Simulation summary

When CsRb<sub>2</sub>ZnH<sub>5</sub> (I4/mcm) is calculated with r²SCAN, the energy separation ΔE to the next valence band is 1.03 eV.

When BaSc2Se4 (Pnma) is calculated with r2SCAN+rVV10, the energy separation ΔE to the next valence band is 0.04 eV.

When TiSnS3 (Pnma) is calculated with r2SCAN+rVV10, the energy separation ΔE to the next valence band is 0.21 eV.

We ran r2SCAN+rVV10 on RbK2Br3 (Immm) and found that its energy separation ΔE to the next valence band is 0.00 eV.

We ran r²SCAN on CsNbO3 (P21/c) and found that its energy separation ΔE to the next valence band is 0.00 eV.

When K<sub>4</sub>UO<sub>5</sub> (P-1) is calculated with r²SCAN, the energy separation ΔE to the next valence band is 0.00 eV.

When Tl<sub>3</sub>OCl (P6<sub>3</sub>/mmc) is calculated with r2SCAN+rVV10, the energy separation ΔE to the next valence band is 0.30 eV.

When Bi<sub>2</sub>Ti<sub>2</sub>O<sub>7</sub> (Fd-3m) is calculated with r²SCAN, the energy separation ΔE to the next valence band is 0.00 eV.

When Rb<sub>2</sub>Sc<sub>2</sub>As<sub>2</sub>O (I4/mmm) is calculated with r2SCAN+rVV10, the energy separation ΔE to the next valence band is 0.30 eV.

When Cs<sub>2</sub>ThAt<sub>6</sub> (Fm-3m) is calculated with r2SCAN+rVV10, the energy separation ΔE to the next valence band is 0.00 eV.

When K2CeAg2Se4 (C2/m) is calculated with r2SCAN+rVV10, the energy separation ΔE to the next valence band is 0.40 eV.

We ran r²SCAN on Cs<sub>3</sub>SmF<sub>6</sub> (C2/m) and found that its energy separation ΔE to the next valence band is 0.00 eV.

When CaYO(BO<sub>3</sub>) (Pnma) is calculated with r²SCAN, the energy separation ΔE to the next valence band is 0.00 eV.

When BaAu<sub>2</sub>SiTe<sub>4</sub> (I222) is calculated with r2SCAN+rVV10, the energy separation ΔE to the next valence band is 0.90 eV.

We ran r2SCAN+rVV10 on RbTmSnI<sub>6</sub> (P312) and found that its energy separation ΔE to the next valence band is 0.65 eV.

When TbAlTeO<sub>6</sub> (P312) is calculated with r²SCAN, the energy separation ΔE to the next valence band is 0.11 eV.

We ran r²SCAN on KTlMg<sub>2</sub>F<sub>6</sub> (P4/mmm) and found that its energy separation ΔE to the next valence band is 1.90 eV.

We ran r2SCAN+rVV10 on Rb4CaCd3Br12 (Im-3m) and found that its energy separation ΔE to the next valence band is 0.00 eV.

We ran r2SCAN+rVV10 on Cs<sub>2</sub>SnI<sub>2</sub>Br<sub>4</sub> (I4/mmm) and found that its energy separation ΔE to the next valence band is 0.00 eV.

When RbBa<sub>3</sub>SbO<sub>6</sub> (R-3c) is calculated with r²SCAN, the energy separation ΔE to the next valence band is 0.00 eV.

When MgPa<sub>2</sub>O<sub>6</sub> (Pnnm) is calculated with r²SCAN, the energy separation ΔE to the next valence band is 0.19 eV.

When RbOH (P21/m) is calculated with r²SCAN, the energy separation ΔE to the next valence band is 0.06 eV.

When Ac<sub>2</sub>ReO<sub>5</sub> (I4/m) is calculated with r²SCAN, the energy separation ΔE to the next valence band is 0.00 eV.

When C<sub>14</sub>H<sub>22</sub>N<sub>8</sub>O<sub>12</sub> (P-1) is calculated with r2SCAN+rVV10, the energy separation ΔE to the next valence band is 0.04 eV.

When Y<sub>2</sub>O<sub>3</sub> (P2<sub>1</sub>/m) is calculated with r²SCAN, the energy separation ΔE to the next valence band is 0.29 eV.

When Ag4ScF7 (C2/m) is calculated with r²SCAN, the energy separation ΔE to the next valence band is 0.01 eV.

We ran r²SCAN on elpasolite Cs<sub>2</sub>KInF<sub>6</sub> (Fm-3m) and found that its energy separation ΔE to the next valence band is 0.00 eV.

When La<sub>2</sub>AuInTe<sub>5</sub> (Cmc2<sub>1</sub>) is calculated with r2SCAN+rVV10, the energy separation ΔE to the next valence band is 0.00 eV.

When NaAcTiO<sub>4</sub> (P4/nmm) is calculated with r²SCAN, the energy separation ΔE to the next valence band is 0.00 eV.

When KNd(SO<sub>4</sub>)<sub>2</sub> (P2<sub>1</sub>/c) is calculated with r²SCAN, the energy separation ΔE to the next valence band is 0.00 eV.

We ran r²SCAN on Cs<sub>2</sub>ZnSn (Cmcm) and found that its energy separation ΔE to the next valence band is 0.50 eV.

When CsCuZrBr<sub>6</sub> (C2) is calculated with r2SCAN+rVV10, the energy separation ΔE to the next valence band is 0.05 eV.